First-principles data

crystal  case  functional  remark  result
α-cristobalite SiO2(101) at a hydroxyl coverage of 4.9 nm⁻² (one OH per silanol Si)  reaction Mg-O-H* + AlMe3 → Mg-O-AlMe2* + CH4 (next cycle's ligand exchange; following O-H* + MgCp2 → O-Mg(C5H5)* + CpH and then O-Mg(C5H5)* + H2O → O-Mg(OH)* + CpH; the grafted Mg is bonded to two O and one OH of the surface), 1.63 nm² supercell  r²SCAN+rVV10  the reference surface relaxed to a lower form; the starting fragment isn't quite the equation's; the surface rearranged as it relaxed  theoretical gap of the thin slab with its surface states (before the step) 5.73 eV; theoretical gap of the thin slab with its surface states (at the transition state) 4.97 eV; theoretical gap of the thin slab with its surface states (after the step, with any gaseous product gone) 5.01 eV
Si3N4 (amorphous, surface F: 4.3 nm⁻², surface NH: 4.3 nm⁻²)  etch step (*N)2(*NH)SiF + HF(g) → (*N)(*NH)SiF2 + *NH (HF breaking the Si-N back bond (to *N)), Si center, neighbors before reaction F (1.59 Å), N (1.69 Å), N (1.80 Å) and N (1.84 Å), scission of the 1.80 Å bond, 1.16 nm² cell  r²SCAN+rVV10  one patch of a glass that a learned potential made; one site of one small amorphous model; the surface is metastable, as it has a lower form  theoretical gap of the thin slab with its surface states (before the step) 4.04 eV; theoretical gap of the thin slab with its surface states (at the transition state) 4.08 eV
H-terminated Si(110) (one H per surface Si atom)  etch step (*Si)(*SiH)2Si• + HBr(g) → (*Si)(*SiH)2SiBr + H(g) (the dangling bond taking Br from HBr), 1.25 nm² surface cell  HSE06-D3(BJ)//r²SCAN+rVV10  its k-points omit Γ, so the gap may be too wide  theoretical gap of the thin slab with its surface states (before the step) 1.57 eV; highest occupied level of the slab (before the step, relative to vacuum) -5.28 eV; lowest unoccupied level of the slab (before the step, relative to vacuum) -3.71 eV; theoretical gap of the thin slab with its surface states (after the step, with any gaseous product gone) 2.51 eV; highest occupied level of the slab (after the step, with any gaseous product gone, relative to vacuum) -5.71 eV; lowest unoccupied level of the slab (after the step, with any gaseous product gone, relative to vacuum) -3.20 eV